Calculated properties

Slip by 1/2[1-10] on the (111) plane in As1 Ga1 (F-43m, No. 216) (shuffle set, 2% biaxial compressive strain in the slip plane) was studied in LDA on r²SCAN geometries (remark: not checked against measurements), where its unstable stacking fault energy (relaxed only along the normal) equals 1150 mJ/m².
the F–Ga pair (neutral atoms, isolated) (lowest state found, φ defined by V(r) = (Z_1Z_2e²/4πε_0r)φ(r)) was studied in scalar-relativistic r²SCAN (remark: not checked against measurements), where its screening function (0.15 Å apart) equals 0.351, its screening function (0.2 Å apart) equals 0.267, its screening function (0.25 Å apart) equals 0.211, its screening function (0.3 Å apart) equals 0.170, its screening function (0.35 Å apart) equals 0.134 and its screening function (0.4 Å apart) equals 0.105.
Within r²SCAN, oxygen vacancy defect in a monoclinic-phase ZrO2(010) capacitor with top and bottom TiN(001) electrodes and 5.5 more oxygen atoms per nm² (2.0 Å from the outermost atomic plane of the electrode at interface 1, coordinated by 1 Ti and 2 Zr, 9.2×10¹³ cm⁻²) (remark: one site in one model; the defect moves or rebonds away from this site; includes another atom's leaving its site; not checked against measurements) is found to have a formation energy at the electrode's Fermi level (against O2 molecules) of 1.66 eV, a scavenging energy to move this site's O into the electrode (negative if favourable) (on an inner site of the electrode's N, which is pushed towards the interface or into it) of 0.80 eV, a scavenging energy to move this site's O into the electrode (negative if favourable) (in a vacancy of N that the electrode already has) of -3.19 eV and an energy to move this site's O to the nearer interface (negative if favourable) of -0.27 eV.
Within r²SCAN-D4/SMD//B3LYP-D4, the Si–O cleavage reaction Si(CH3)(OH)2–OSiH3 + H2O in aqueous solution (ethylenediamine-assisted, cluster model of low-k OSG) (extra explicit waters: 3, etchant: 1 M, mechanism: associative) (remark: this method missed its lab check) is found to have a Gibbs energy barrier at 25 °C (largest rise from the reactants or any minimum reached first) of 61.7 kJ/mol and a log10 of the Eyring rate per bond in s⁻¹ (25 °C, 1 mol/L of etchant) of 2.0.
aqueous-phase oxidation by the HO2⁻ anion of the Si–H bond in SiGeSn modeled as a Si(SiH3)(SnH3)(OH)–H cluster (3 extra explicit H2O, [etchant] = 1 M, multistep oxidation pathway) was studied in ωB97M-V/SMD//B3LYP-D4 (remark: this method missed its lab check; probably too high, as this functional overestimates saddles with a long O-O bond), where its Gibbs energy of the second transition state relative to the separated reactants (H-O forms, Si-H breaks, O-O breaks and 2 H transfers, 25 °C) equals 62.6 kJ/mol.
Within RPBE on rescaled r²SCAN geometries, a suspended 0.44 nm diameter [001]-oriented nanowire of Si2 W1 (I4/mmm, No. 139) (periodic W3Si6 cell of 9 atoms, current parallel to the wire, at 300 K) (remark: not checked against measurements; partly reconstructed from the ideal cut) is found to have a ballistic conductance (Fermi level shifted by -0.2 eV) of 2.05 G₀, a ballistic conductance (Fermi level shifted by -0.1 eV) of 1.66 G₀, a ballistic conductance (Fermi level shifted by +0.1 eV) of 1.65 G₀ and a ballistic conductance (Fermi level shifted by +0.2 eV) of 1.91 G₀.
Within ωB97M-V/SMD//B3LYP-D4, the aqueous cleavage of the Si-Si bond of SiH(GeH3)(SiH3)-SiH3 (a cluster model of SiGe) by HF2⁻ (3 further explicit waters, etchant at 1 mol/L, associative path) (remark: this method missed its lab check) is found to have an electronic energy of the reactant complex relative to the separated reactants of -24.8 kJ/mol, an electronic energy of the first transition state relative to the separated reactants (Si-F forms) of 4.5 kJ/mol, an electronic energy of the intermediate relative to the separated reactants (adduct) of -1.7 kJ/mol, an electronic energy of the second transition state relative to the separated reactants (Si-Si breaks and 2 H transfers) of 79.7 kJ/mol and an electronic energy of the product complex relative to the separated reactants of -105.2 kJ/mol.
lone antimony adatom on suspended monolayer 1H-WS2 with one oxygen dopant replacing an S atom of the upper face (landing site for approach from below) was studied in r²SCAN+rVV10, where its Bader charge of Sb equals 0.07 e, its Hirshfeld moment of Sb equals 2.74 μB, its net spin moment equals 3 μB and its shortest Sb-S distance equals 3.61 Å.
(B + Ta)-doped rutile TiO2 (8-f.u. cell, Ti sites substituted with 1 B and 1 Ta) (lowest-energy configuration found, zero stress, space group P1) was studied in DD-PBE0 on r²SCAN+rVV10 geometries (remark: not checked against measurements), where its computed band gap equals 3.59 eV.
The point defect Cl_i in Al4 Ca1 (I4/mmm, No. 139) was studied in RPBE + defect scattering theory (remark: not checked against measurements; a host atom left its site as it relaxed; may depend on the cell's size), where its residual resistivity in the dilute limit (averaged over directions) equals 37.2 μΩ cm per at.%.
Within HSE06 on r²SCAN geometries, an O atom (bonded to 2 Ga and 1 Zn; 3.41 Å from the defect) at an O vacancy holding one H (charge +1; as H on metal; the missing O was bonded to 2 In, 1 Ga and 1 Zn; nearest metals In at 2.1 Å, Zn at 2.2 Å, Ga at 2.2 Å, In at 2.8 Å and Ga at 3.3 Å) in a-InGaZnO4 obtained at a quenching rate of 3 K ps⁻¹ (remark: such values missed their lab check; a learned potential made the glass; includes a lasting rearrangement of the glass) is found to have a quadrupole coupling C_Q of ¹⁷O of -5.25 MHz.
the reaction Ti(N(CH3)2)2CpN* → Ti(N(CH3)2)2(Cp)* + N* on N/Ti-terminated TiN(100) was studied in harmonic transition-state theory on RPBE//rev-vdW-DF2 (remark: a much lower path may exist; DFT didn't follow the whole path), where its log10 of the forward rate constant in s⁻¹ (200 °C) equals -13.0, its log10 of the forward rate constant in s⁻¹ (300 °C) equals -8.6, its log10 of the forward rate constant in s⁻¹ (400 °C) equals -5.4 and its log10 of the backward rate constant in s⁻¹ (300 °C, per site at unit coverages) equals 5.3.
SiH2I2 adsorbed on a full inhibitor layer of (dimethylamino)trimethylsilane (bound by SiMe3(NMe2) → SiC5H14N* + ½ H2; 2.0 per nm²), less one molecule per cell, on clean tungsten (110) surface (1.48 nm² periodic slab model) was studied in rev-vdW-DF2//r²SCAN+rVV10 (remark: not checked against measurements), where its molecular adsorption energy (negative if bound) equals -3.22 eV.
the bond scission of adsorbed IrF2 that gives IrF* and F* on iridium (111) was studied in harmonic transition-state theory on optB88-vdW//rev-vdW-DF2 (remark: the same calculation in rev-vdW-DF2 missed its lab check on barriers), where its log10 of the forward rate constant in s⁻¹ (200 °C) equals 10.8, its log10 of the forward rate constant in s⁻¹ (300 °C) equals 11.0, its log10 of the forward rate constant in s⁻¹ (400 °C) equals 11.2 and its log10 of the backward rate constant in s⁻¹ (300 °C, per site at unit coverages) equals 8.4.
Within r²SCAN, an In atom (bonded to 5 O; 3.54 Å from the defect) at an O vacancy (charge 0; the missing O was bonded to 1 In, 1 Ga and 2 Zn; nearest metals Ga at 1.8 Å, Zn at 1.9 Å, Zn at 2.4 Å, In at 2.5 Å and In at 3.4 Å) in a-InGaZnO (In:Ga:Zn = 3:1:2) (remark: such values missed their lab check, which had only other elements; a learned potential made the glass) is found to have a quadrupole coupling C_Q of ¹¹⁵In of 206 MHz and a field-gradient asymmetry η of 0.12.
a single Mo adatom on Cu(111) with Ta in a quarter of its top layer was studied in transition-state theory on r²SCAN+rVV10 (remark: not checked against measurements; the adatom is metastable, as it's lower once it enters or rearranges the surface; the adatom is partly embedded, or the surface buckles under it; functionals disagree on its spin; the added element's arrangement is assumed; the prefactor is assumed, and may be tenfold off), where its rate per path of exchange with a surface atom (25 °C) equals 180 s⁻¹, its rate per path of exchange with a surface atom (100 °C) equals 29000 s⁻¹, its rate per path of exchange with a surface atom (250 °C) equals 1.1e+07 s⁻¹ and its rate per path of exchange with a surface atom (400 °C) equals 3e+08 s⁻¹.
Within r²SCAN + T-matrix and Boltzmann transport, the point defect F_O in β-Ga2O3 (C2/m, No. 12) (threefold-coordinated O site with two octahedral Ga neighbors, +1 charge state, free-carrier scattering neglected, defect concentration 1 × 10²⁰ cm⁻³) (remark: this method missed its lab check on dopants that give free carriers; the defect's scattering is probably a little low) is found to have a mean phonon-defect scattering rate (1.5 THz) of 0.47 ns⁻¹, a mean phonon-defect scattering rate (2 THz) of 2.0 ns⁻¹, a mean phonon-defect scattering rate (3 THz) of 14 ns⁻¹, a mean phonon-defect scattering rate (4 THz) of 30 ns⁻¹ and a mean phonon-defect scattering rate (6 THz) of 45 ns⁻¹.
Within r²SCAN, an O atom (bonded to 1 In and 3 Zn; 2.97 Å from the defect) at an O vacancy (charge 0; the missing O was bonded to 1 In, 1 Ga and 2 Zn; nearest metals Ga at 1.5 Å, In at 2.0 Å, Zn at 2.1 Å, Zn at 2.8 Å and Zn at 2.9 Å) in amorphous In-Ga-Zn oxide (In:Ga:Zn = 5:1:6) (remark: such values missed their lab check; a learned potential made the glass) is found to have a quadrupole coupling C_Q of ¹⁷O of 3.48 MHz and a field-gradient asymmetry η of 0.66.
Within r²SCAN, an O atom (bonded to 1 In and 2 Ga; 2.96 Å from the defect) at an O vacancy (charge 0; the missing O was bonded to 3 Ga; nearest metals Ga at 1.5 Å, Ga at 1.7 Å, Ga at 2.5 Å, In at 3.0 Å and Ga at 3.3 Å) in non-crystalline In-Ga oxide of metal composition In:Ga = 1:1 (remark: such values missed their lab check; a learned potential made the glass) is found to have a quadrupole coupling C_Q of ¹⁷O of 5.79 MHz and a field-gradient asymmetry η of 0.40.
Within optB88-vdW//r²SCAN+rVV10, the reaction O-H* + HfCp2Me2 → O-Hf(C5H5)Me2* + CpH (HfCp2Me2 = bis(cyclopentadienyl)dimethylhafnium) at a full inhibitor layer of acetylacetone (enol) (bound by Hacac + OH* → C5H7O2* + H2O; 3.3 per nm²) on a-HfO2 (6.7 OH/nm²) (1.19 nm² periodic slab model) (remark: not checked against measurements; from a constrained structure, not a true saddle; one patch of a glass that a learned potential made) is found to have a transition-state energy (relative to the separated reactants) of 3.33 eV, an activation barrier (from the adsorbed state) of 4.18 eV and a shift of the transition-state energy by the inhibitor (inhibited less uninhibited surface, each at its best site) of 3.43 eV.
Within r²SCAN+rVV10//rev-vdW-DF2, H atom transfer from adsorbed HCHO to the Si-terminated TaSi2(10-12) surface, leaving HCO* (remark: not checked against measurements; the surface itself rearranges) is found to have a reaction energy (each species adsorbed separately) of 0.41 eV.
Within r²SCAN, the bound vacancy–oxygen pair in Au (Fm-3m, No. 225) (nearest neighbors of O: 3 Au) is found to have a shortest O-Au distance of 2.17 Å and a distance of O from the nearest ideal Au site (a vacated one) of 1.27 Å.
polar o-Hf0.5Zr0.5O2 with 6.25% of the cations replaced by Si (film constrained in plane to the (001) net of the polar phase, biaxially strained by +2%, own lowest-energy orientation, alloy modeled by one Hf15Zr15Si2O64 SQS) was studied in r²SCAN+rVV10 (remark: not checked against measurements), where its energy relative to the monoclinic film equals 50.7 meV per formula unit.
Sb on Zr's site in monoclinic ZrO2 (P21/c) (charge 0, spin 1/2, about C1 symmetry, nucleus: O with 3 Zr at 2.15 to 2.27 Å and 1 Sb at 2.28 Å, 2.28 Å from the atom with the most spin) was studied in r²SCAN on HSE06 geometries (remark: this charge is never the stable one; in a test radical the isotropic part was over 25% off the all-electron value), where its isotropic ¹⁷O hyperfine coupling a equals -45.6 MHz and its axial ¹⁷O hyperfine coupling b (A∥ = a + 2b) equals -8.69 MHz.
Within r²SCAN + SOC, Rh2 Sb1 (Pnma, No. 62) (r2SCAN-relaxed structure, b < a < c) is found to have a mean Fermi velocity of 2.46 ×10⁵ m/s.
An O atom (bonded to 1 In and 3 Ga; to 1 In and 2 Ga without the defect; 2.92 Å from the defect) at an O vacancy holding one H (charge +1; as H on metal; the missing O was bonded to 2 In and 2 Ga; nearest metals Ga at 1.8 Å, Ga at 2.2 Å, In at 2.3 Å, In at 2.7 Å and Ga at 3.5 Å) in non-crystalline In-Ga oxide of metal composition In:Ga = 1:2 was studied in r²SCAN (remark: not checked against measurements; a learned potential made the glass; includes a lasting rearrangement of the glass; without the cell's charged background, about 0.2 eV higher per unit of positive charge; with the core hole its sign may differ), where its initial-state O 1s binding-energy shift (relative to its element's mean in the defect-free film) equals -0.05 eV and its initial-state O 1s binding-energy shift (relative to the same atom without the defect) equals -0.02 eV.
The point defect Cl_i in alpha-CaF2 (Δμi = 0 for all elements, relative to the elemental phases) was studied in rev-vdW-DF2 with HSE06 band edges (remark: a lower state may be missing; not checked against measurements), where its formation energy with Fermi level in mid gap equals 1.64 eV and its most stable charge with Fermi level in mid gap equals -1 e.
breakdown of CNH2 already adsorbed on Co/Si-terminated CoSi(100) into NH2* and adsorbed C was studied in RPBE//rev-vdW-DF2 (remark: not checked against measurements; the surface itself rearranges), where its reaction energy (each species adsorbed separately) equals 0.35 eV.
a free-standing (-111) film of 2 cation layers cut from monoclinic (P21/c) Hf0.5Zr0.5O2 (Hf and Zr in alternate planes, with 4 × (O replaced by 2 F) on each face per 44 Å² cell) was studied in r²SCAN+rVV10 (remark: not checked against measurements; it may have no barrier to the lower form; only metastable), where its mean bond length of O bound to 3 cations (at the face with the higher vacuum level) equals 2.05 Å, its mean Bader charge of O bound to 3 cations (at the face with the higher vacuum level) equals -1.28 e, its mean bond length of O bound to 4 cations (at the face with the higher vacuum level) equals 2.18 Å and its mean Bader charge of O bound to 4 cations (at the face with the higher vacuum level) equals -1.34 e.
The reaction O-H* + HfCp2Cl2 → O-Hf(C5H5)Cl2* + CpH (HfCp2Cl2 = dichlorobis(cyclopentadienyl)hafnium) at a full inhibitor layer of acetic acid (bound by AcOH + OH* → C2H3O2* + H2O; 3.4 per nm²), less one molecule per cell, on a-SiO2 (4.1 OH/nm²) (1.45 nm² periodic slab model) was studied in HSE06-D3(BJ)//r²SCAN+rVV10 (remark: not checked against measurements; one patch of a glass that a learned potential made; the slab has a lower form), where its transition-state energy (relative to the separated reactants) equals 0.88 eV, its activation barrier (from the adsorbed state) equals 1.96 eV, its shift of the transition-state energy by the inhibitor (inhibited less uninhibited surface, each at its best site) equals 0.76 eV, its reaction energy (from the separated reactants to the adsorbed products) equals -0.66 eV and its reaction energy (from the separated reactants to the separated products) equals -0.21 eV.
Within PBE0-D3(BJ)/SMD//B3LYP-D4, the aqueous cleavage of the Si-Sb bond of SiH2(OH)-SbH2 (a cluster model of antimony-doped silicon) by OH⁻ (extra explicit waters: 3, etchant: 1 M, mechanism: associative) (remark: this method missed its lab check; in ωB97M-V/SMD it lies below a neighboring minimum, so is no barrier from that side) is found to have a Gibbs energy of the second transition state relative to the separated reactants (Si-Sb breaks, 25 °C) of 6.5 kJ/mol.
a free-standing (100) film of 8 cation layers cut from anatase (I41/amd) TiO2 (2×1 cell, with 2 NH3 taken up on each face per 72 Å² cell) was studied in r²SCAN+rVV10 (remark: not checked against measurements), where its surface energy (mean of both faces, relative to the crystal and free NH3 at 0 K) equals 0.56 J/m².